Computed values

hexagonal Mn4Zr2P3 (No. 189) by r2SCAN → logarithmic volume derivative of the magnetic moment 1.72, bulk modulus −V(∂P/∂V) 150 GPa
hexagonal Al3AuCo2Zr3 (No. 189) by r2SCAN → logarithmic volume derivative of the magnetic moment 1.91, bulk modulus −V(∂P/∂V) 140 GPa
cubic AlPtSc4 (No. 216) by r2SCAN → logarithmic volume derivative of the magnetic moment 0.10, bulk modulus −V(∂P/∂V) 84.5 GPa
FeSbO2 (R-3m) by r2SCAN+U → logarithmic volume derivative of the magnetic moment 0.16, bulk modulus −V(∂P/∂V) 143 GPa
Sc9Al3N2 (P-3m1) by r2SCAN → logarithmic volume derivative of the magnetic moment 2.90, bulk modulus −V(∂P/∂V) 92.4 GPa
tetragonal MnBiO4 (No. 109) by r2SCAN+U → logarithmic volume derivative of the magnetic moment 0.18, bulk modulus −V(∂P/∂V) 143 GPa
trigonal W2NbTe2Se4 (No. 156) by r2SCAN+rVV10 → logarithmic volume derivative of the magnetic moment 0.01, bulk modulus −V(∂P/∂V) 33.4 GPa
rhombohedral Ta2CrSe2S4 (No. 160) by r2SCAN+rVV10 → logarithmic volume derivative of the magnetic moment 0.57, bulk modulus −V(∂P/∂V) 36.0 GPa